A Zn atom (bonded to 4 O at 1.91 to 2.10 Å) in amorphous In-Zn oxide (In:Zn = 1:3) (defect-free, quenched sample 7) was studied in r2SCAN with semicore states (remark: such values missed their lab check; a learned potential made the glass), where its nuclear quadrupole coupling constant C_Q of ⁶⁷Zn equals -23.5 MHz.
A Zn atom (bonded to 4 O; 3.20 Å from the defect) at interstitial H (charge -1; as a hydroxyl; nearest metals Ga at 2.4 Å, Ga at 2.6 Å, Zn at 2.6 Å, Zn at 2.8 Å and Zn at 3.0 Å) in amorphous Ga-Zn mixed oxide with a molar Ga-to-Zn ratio of 1:2 was studied in LAK on r2SCAN geometries (remark: such values missed their lab check; a learned potential made the glass; metals trap two of the electrons, and in HSE06 such forms are almost never as stable as charge +1; the sign means little, as η is near 1), where its nuclear quadrupole coupling constant C_Q of ⁶⁷Zn equals 16.7 MHz.